First-principles data

Ag3PS4 (Pmn21) by r²SCAN -> maximum longitudinal piezoelectric constant e33 0.76 C/m2, max. clamped-film piezoelectric constant e31,f 1.11 C/m2
Y3FeO6 (Cmc21) by r2SCAN+U -> maximum longitudinal piezoelectric constant e33 0.24 C/m2, piezoelectric charge coefficient d33 along the direction of its maximum 2.0 pC/N, highest piezoelectric charge constant in shear 4.7 pC/N, hydrostatic charge constant (dh) 0.1 pC/N, minimum principal converse piezoelectric coefficient d with the field along the polar axis -0.9 pC/N, max. clamped-film piezoelectric constant e31,f 0.28 C/m2
Mg3Ge9B36C (R3m) by GGA-PBEsol -> maximum longitudinal piezoelectric constant e33 1.81 C/m2, piezoelectric charge coefficient d33 along the direction of its maximum 6.4 pC/N, g33,max 29.0 mV m/N, highest piezoelectric charge constant in shear 5.3 pC/N, hydrostatic charge constant (dh) 5.1 pC/N, max. k_t² 5.0 %
wurtzite ZnO by GGA-PBEsol -> maximum longitudinal piezoelectric constant e33 1.27 C/m2, piezoelectric charge coefficient d33 along the direction of its maximum 12.0 pC/N, g33,max 100.4 mV m/N, highest piezoelectric charge constant in shear 17.1 pC/N, hydrostatic charge constant (dh) 0.1 pC/N, max. k_t² 7.1 %